a-HfO$_2$ functionalized with OH at 6.7 groups/nm², surface Hf atom (bonded to 6 O, and to Cl of the adsorbate; 3.3 Å below the adsorbate-free surface's top heavy atom) beside intact adsorbed AlCl3, adsorbed at a surface density of 0.84 × 10¹⁴ per cm² / r2SCAN+rVV10 (remark: one small patch, and a learned potential made the glass; a bond of the surface opens) / shortest Hf-O bond distance: 1.98 Å / largest bonded Hf–O distance: 2.36 Å / hafnium–chlorine bond distance to the adsorbate: 3.03 Å